DFT results

Compound & System & Functional & Remark & Arrhenius activation energy of molecular desorption (250 °C) [eV] & Log10 of the rate constant of molecular desorption in s⁻¹ (150 °C) & Log10 of the rate constant of molecular desorption in s⁻¹ (250 °C) & Log10 of the rate constant of molecular desorption in s⁻¹ (350 °C) & Log10 of the rate constant of molecular desorption in s⁻¹ (450 °C) \\
\hline
bare amorphous HfO2 & bis(ethylbenzene)molybdenum adsorbed, 1.19 nm² cell & transition-state theory on HSE06-D3(BJ)//r2SCAN+rVV10 & not checked against measurements; crowded by its periodic images; one patch of a glass that a learned potential made & 1.77 & -2.3 & 1.7 & 4.5 & 6.4 \\